Q: What does MPB, on r2SCAN with the gap of HSE06 give for B3 magnesium telluride?
A: The least pitch of two waveguides at 1550 nm is 1917 nm.

Task: estimate the MPB, on r2SCAN with the gap of HSE06 result for Au8GeS6 [Pna21].
Answer: least pitch of two waveguides at 1550 nm 1181 nm

Task: estimate the MPB, on r2SCAN+rVV10 result for AgMgGaSe3 [C222] (gap: own, wavelength: 1550, height: 310).
Answer: least pitch of two waveguides at 1550 nm 1474 nm

Q: What does MPB, on r2SCAN with the gap of HSE06 give for copper zinc silicon sulfide [Pmn21]?
A: The least pitch of two waveguides at 1550 nm is 1594 nm.

Q: What does MPB, on r2SCAN with the gap of HSE06 give for Sr4(CN2)N2 [Pnma]?
A: The least pitch of two waveguides at 1550 nm is 1955 nm.

Task: estimate the MPB, on r2SCAN+rVV10 with the gap of HSE06 result for AgMg2InSe4 [Cm].
Answer: least pitch of two waveguides at 1550 nm 1685 nm

Q: What does MPB, on r2SCAN with the gap of HSE06 give for GaAlAsP [I212121]?
A: The least pitch of two waveguides at 1550 nm is 1238 nm.

Task: estimate the MPB, on r2SCAN with the gap of HSE06 result for paraelectric strontium bismuth tantalate [I4/mmm] (gap: HSE06, wavelength: 1550, height: 310).
Answer: least pitch of two waveguides at 1550 nm 1944 nm

Q: What does MPB, on r2SCAN+rVV10 with the gap of HSE06 give for ScSbS3 [P21/m]?
A: The least pitch of two waveguides at 1550 nm is 1185 nm.

Task: estimate the MPB, on r2SCAN with the gap of HSE06 result for SrSnTeO6 [P312] (gap: HSE06, wavelength: 1550, height: 310).
Answer: least pitch of two waveguides at 1550 nm 3329 nm